Relaxed structures from a DFT study of gaseous YCl2(NHtBu); name: (tert-butylamido)dichloroyttrium

They can include metastable forms and fragments. An ion may have rearranged or come apart. Learned potentials proposed many of the starting structures.

The neutral form of YCl2(NHtBu) (4 C, 2 Cl, 10 H, 1 N and 1 Y atoms, singlet), relaxed in ωB97X-D3(BJ):
18
pbc="F F F"
Y 2.54 0.51 1.101
Cl 3.291 1.302 3.304
Cl 4.087 -0.082 -0.737
C 0.409 -0.471 -1.269
C -0.462 -0.044 -0.083
C -1.39 1.104 -0.508
C -1.301 -1.237 0.399
N 0.44 0.402 0.985
H 1.087 -1.297 -0.989
H -0.203 -0.823 -2.113
H 1.023 0.37 -1.635
H -2.074 0.79 -1.314
H -2.002 1.442 0.344
H -0.801 1.963 -0.866
H -1.983 -1.594 -0.389
H -0.648 -2.071 0.7
H -1.912 -0.952 1.272
H -0.103 0.689 1.797

The cation of YCl2(NHtBu) (4 C, 2 Cl, 10 H, 1 N and 1 Y atoms, charge +1, doublet), relaxed in ωB97X-D3(BJ):
18
pbc="F F F"
Y 2.658 -0.137 0.424
Cl 3.629 2.032 0.106
Cl 3.479 -2.241 -0.379
C 0.412 0.119 -1.122
C -0.451 -0.001 0.147
C -1.284 1.278 0.37
C -1.361 -1.246 0.079
N 0.445 -0.159 1.277
H 0.994 -0.806 -1.327
H -0.211 0.241 -2.019
H 1.05 1.03 -1.115
H -1.961 1.414 -0.487
H -1.897 1.194 1.28
H -0.642 2.168 0.453
H -2.04 -1.141 -0.781
H -0.775 -2.168 -0.049
H -1.973 -1.334 0.99
H -0.073 -0.242 2.154

The anion of YCl2(NHtBu) (4 C, 2 Cl, 10 H, 1 N and 1 Y atoms, charge -1, doublet), relaxed in ωB97X-D3(BJ):
18
pbc="F F F"
Y -0.115 2.58 1.372
Cl 1.992 3.591 0.399
Cl 0.282 1.705 3.715
C 1.194 -0.309 0.327
C -0.22 -0.278 -0.271
C -0.124 -0.395 -1.803
C -1.029 -1.466 0.282
N -0.834 0.987 0.113
H 1.719 -1.246 0.076
H 1.151 -0.232 1.427
H 1.794 0.533 -0.056
H 0.46 0.447 -2.207
H 0.354 -1.341 -2.115
H -1.131 -0.356 -2.254
H -0.573 -2.437 0.016
H -1.094 -1.394 1.38
H -2.057 -1.45 -0.12
H -1.768 1.061 -0.283

The neutral form of YCl(NHtBu) (4 C, 1 Cl, 10 H, 1 N and 1 Y atoms, doublet), relaxed in ωB97X-D3(BJ):
17
pbc="F F F"
Y -1.223 1.756 -2.338
Cl -3.604 1.815 -1.768
C 0.756 -1.503 -0.263
C 0.257 -0.086 0.058
C 1.195 0.577 1.078
C -1.16 -0.159 0.636
N 0.216 0.721 -1.179
H 0.798 -2.128 0.644
H 0.089 -1.988 -0.991
H 1.769 -1.469 -0.698
H 0.845 1.593 1.318
H 2.218 0.655 0.673
H 1.246 -0.006 2.013
H -1.855 -0.631 -0.079
H -1.178 -0.754 1.563
H -1.543 0.847 0.874
H 1.175 0.76 -1.54

The cation of YCl(NHtBu) (4 C, 1 Cl, 10 H, 1 N and 1 Y atoms, charge +1, singlet), relaxed in ωB97X-D3(BJ):
17
pbc="F F F"
Y -0.171 2.24 1.392
Cl -1.606 3.968 2.201
C -0.408 -1.594 0.41
C -0.044 -0.212 -0.146
C 0.058 -0.248 -1.676
C 1.329 0.212 0.434
N -1.048 0.791 0.277
H -1.391 -1.905 0.027
H 0.328 -2.354 0.106
H -0.464 -1.578 1.51
H 0.801 -0.988 -2.01
H -0.914 -0.526 -2.11
H 0.337 0.738 -2.079
H 1.699 1.183 0.028
H 2.113 -0.504 0.154
H 1.355 0.21 1.55
H -1.974 0.567 -0.066

The anion of YCl(NHtBu) (4 C, 1 Cl, 10 H, 1 N and 1 Y atoms, charge -1, singlet), relaxed in ωB97X-D3(BJ):
17
pbc="F F F"
Y -1.992 1.239 -2.216
Cl -4.278 0.53 -1.443
C 1.183 -1.177 -0.364
C 0.279 0.005 0.032
C 1.063 0.952 0.961
C -0.948 -0.531 0.782
N -0.181 0.719 -1.158
H 1.538 -1.737 0.52
H 0.631 -1.866 -1.023
H 2.066 -0.816 -0.919
H 0.425 1.8 1.255
H 1.944 1.36 0.437
H 1.415 0.435 1.872
H -1.529 -1.212 0.139
H -0.651 -1.08 1.692
H -1.613 0.297 1.078
H 0.646 1.083 -1.645
